Calculated properties

* clean W(110), reaction TaCl5 → TaCl4* + Cl* at a full inhibitor layer of butanethiol (bound by BuSH → C4H9* + S* + ½ H2; 2.7 per nm²), less one molecule per cell,, 1.48 nm² slab cell, gas phase at 10 Pa: transition-state theory on optB88-vdW//r²SCAN+rVV10 (remark: not checked against measurements; an unconfirmed saddle; the inhibitors move aside, over an unknown barrier; with estimated vibrations) Arrhenius activation energy of the reaction from the adsorbed state (400 °C) 0.44 eV, log10 of the rate constant of the reaction from the adsorbed state in s⁻¹ (400 °C) 9.9, log10 of the reverse rate constant in s⁻¹ (400 °C) 12.2, log10 of the forward rate per site in s⁻¹, ignoring the reverse reaction (400 °C) 4.0
* amorphous Al2O3 with 7.2×10¹⁴ OH/cm², reaction [C8H17S]* + MoCl5 → Cl* + [C8H17S]MoCl4 at a full inhibitor layer of 1-octanethiol (bound by OctSH + OH* → C8H17S* + H2O; 4.5 per nm²), 1.11 nm² slab cell, gas phase at 10 Pa: transition-state theory on r²SCAN+rVV10 (remark: not checked against measurements; from a constrained structure, not a true saddle; one patch of a glass that a learned potential made; the slab has a lower form; the top may be a constrained point on the way into the layer; with estimated vibrations) Arrhenius activation energy of the reaction from the adsorbed state (400 °C) 0.69 eV, log10 of the prefactor of the reaction from the adsorbed state in s⁻¹ (400 °C) 12.2, log10 of the rate constant of the reaction from the adsorbed state in s⁻¹ (400 °C) 7.0, log10 of the reverse rate constant in s⁻¹ (400 °C) 4.9, log10 of the reaction probability per collision (400 °C) -6.7
* a-WO3 with 4.1 OH/nm² (W native oxide model), reaction O-H* + butanal → O-(butanal·H)*, 1.46 nm² slab cell, gas phase at 10 Pa: transition-state theory on optB88-vdW//r²SCAN+rVV10 (remark: r2SCAN+rVV10 missed its lab check on sticking probabilities; one patch of a glass that a learned potential made) Arrhenius activation energy of the reaction from the adsorbed state (250 °C) 0.56 eV, log10 of the rate constant of the reaction from the adsorbed state in s⁻¹ (250 °C) 6.3, log10 of the reverse rate constant in s⁻¹ (250 °C) 12.3, log10 of the forward rate per site in s⁻¹, ignoring the reverse reaction (250 °C) 3.5
* TiN(111) capped by 1 ML O in the next-layer N positions, with one in three O bearing H, reaction OH* + BuSH → SBu* + H2O (BuSH = butanethiol), 0.93 nm² slab cell, gas phase at 10 Pa: transition-state theory on rev-vdW-DF2//r²SCAN+rVV10 (remark: this method missed its lab check on sticking probabilities) Arrhenius activation energy of the reaction from the adsorbed state (250 °C) 2.95 eV, log10 of the rate constant of the reaction from the adsorbed state in s⁻¹ (250 °C) -16.3, log10 of the reverse rate constant in s⁻¹ (250 °C) -9.2, log10 of the reaction probability per collision (250 °C) -27.3
* bare Ru(0001), reaction Hf(MeCp)2Me(OMe) → C14H19HfO* + H* (by C-H scission; Hf(MeCp)2Me(OMe) = methoxo(methyl)bis(methylcyclopentadienyl)hafnium) at a full inhibitor layer of acetylacetone (enol) (bound by Hacac → C5H7O2* + ½ H2; 2.5 per nm²), less one molecule per cell,, 1.57 nm² cell, gas at 10 Pa: transition-state theory on optB88-vdW//r²SCAN+rVV10 (remark: not checked against measurements; with estimated vibrations) Arrhenius activation energy of the reaction from the adsorbed state (250 °C) 1.01 eV, log10 of the rate constant of the reaction from the adsorbed state in s⁻¹ (250 °C) 0.7, log10 of the reverse rate constant in s⁻¹ (250 °C) 7.8, log10 of the reaction probability per collision (250 °C) -6.9
* amorphous SiO2 with 4.1×10¹⁴ OH/cm², reaction O-[C3H9Si]* + MoCl5 → O-MoCl4* + [C3H9Si]Cl at a full inhibitor layer of (dimethylamino)trimethylsilane (bound by SiMe3(NMe2) + H* → SiC3H9* + C2H7N; 2.8 per nm²), 1.45 nm² slab cell, gas phase at 10 Pa: transition-state theory on optB88-vdW//r²SCAN+rVV10 (remark: not checked against measurements; one patch of a glass that a learned potential made; the slab has a lower form; with estimated vibrations) Arrhenius activation energy of the reaction from the adsorbed state (400 °C) 1.58 eV, log10 of the rate constant of the reaction from the adsorbed state in s⁻¹ (400 °C) 0.3, log10 of the reverse rate constant in s⁻¹ (400 °C) 3.9, log10 of the reaction probability per collision (400 °C) -11.7
* clean Mo(110), reaction Mo(PhEt)2 → C16H19Mo* + H* (by C-H scission; Mo(PhEt)2 = bis(ethylbenzene)molybdenum) at a full inhibitor layer of bis(dimethylamino)dimethylsilane (bound by SiMe2(NMe2)2 → SiC6H17N2* + ½ H2; 2.0 per nm²), 1.54 nm² slab cell, gas phase at 10 Pa: transition-state theory on r²SCAN+rVV10 (remark: not checked against measurements; the inhibitors move aside, over an unknown barrier; with estimated vibrations) Arrhenius activation energy of the reaction from the adsorbed state (250 °C) 1.12 eV, log10 of the prefactor of the reaction from the adsorbed state in s⁻¹ (250 °C) 12.5, log10 of the rate constant of the reaction from the adsorbed state in s⁻¹ (250 °C) 1.7, log10 of the reverse rate constant in s⁻¹ (250 °C) 2.5
* amorphous Si3N4 with 4.3 NH2 and 4.3 NH per nm², reaction [C2H3O2]* + Mo(cht)(CO)3 → [C2H3O2]Mo(cht)(CO)2* + CO (Mo(cht)(CO)3 = tricarbonyl(cycloheptatriene)molybdenum) at a full inhibitor layer of acetic acid (bound by AcOH + NH2* → C2H3O2* + NH3; 4.3 per nm²), 1.16 nm² cell, gas at 10 Pa: transition-state theory on r²SCAN+rVV10 (remark: not checked against measurements; an unconfirmed saddle; its edge-sharing tetrahedra may be unusually reactive; one patch of a glass that a learned potential made; the slab has a lower form; with estimated vibrations) Arrhenius activation energy of the reaction from the adsorbed state (250 °C) 1.82 eV, log10 of the prefactor of the reaction from the adsorbed state in s⁻¹ (250 °C) 13.1, log10 of the rate constant of the reaction from the adsorbed state in s⁻¹ (250 °C) -4.5, log10 of the reverse rate constant in s⁻¹ (250 °C) 9.1, log10 of the reaction probability per collision (250 °C) -15.1